DFT results

## rubidium hydrosulfide(010) slab (P2_1/m), slab thickness = 20.2 Å
HSE12s results
E_vac − E_CBM: 1.42 eV